DFT results

Q: What does r2SCAN give for trigonal Hf$_2$WC$_3$ (P$\bar{3}$m1)?
A: The ρ is 13.70 g cm⁻³, the ΔE vs. competing phases is 83 meV per atom, the crystal binding energy relative to isolated atoms is 7.96 eV atom⁻¹ and the D(E$_F$) is 0.22 per eV per atom.

Task: estimate the r2SCAN+U result for orthorhombic K$_2$MnO$_4$ (Pnma).
Answer: calculated VBM–CBM gap 0.27 eV

Task: estimate the r2SCAN result for tetragonal SrHF (P4/nmm).
Answer: rigidity modulus 25 GPa and elastic modulus 64 GPa

Q: What does HSE06 give for tetragonal InGa$_4$BiSb$_4$ (I$\bar{4}$)?
A: The calculated min. direct gap is 0.30 eV.

Q: What does HSEsol give for half-Heusler MgAgAs?
A: The magnetic moment per atom is 0.00 μB/atom.

Q: What does r2SCAN give for tetragonal Sr$_2$Bi (I4/mmm)?
A: The magnetic moment per atom is 0.00 μB/atom.

Q: What does r2SCAN give for cubic OsBe (Pm$\bar{3}$m)?
A: The cell volume per atom is 10.8 Å3/atom.

Task: estimate the r2SCAN result for hexagonal Th$_7$Ru$_3$ (P6$_3$mc).
Answer: ρ 11.82 g cm⁻³, ΔE vs. competing phases -52 meV per atom, crystal binding energy relative to isolated atoms 6.47 eV atom⁻¹ and D(E$_F$) 0.91 per eV per atom

Task: estimate the r2SCAN+U result for monoclinic FeB$_2$O$_3$F$_2$ (C2).
Answer: ΔE$_f$ -2.54 eV atom⁻¹

Task: estimate the r2SCAN result for hexagonal Pt$_2$SbTe$_2$ (P6$_3$/mmc).
Answer: calculated VBM–CBM gap 0.00 eV

Q: What does HSE06 give for CsHg2Cl3 (P4/mmm)?
A: The calculated VBM–CBM gap is 1.95 eV.

Task: estimate the r2SCAN result for monoclinic Cu$_2$MgTiO$_4$ (C2/m).
Answer: rigidity modulus 56 GPa and elastic modulus 148 GPa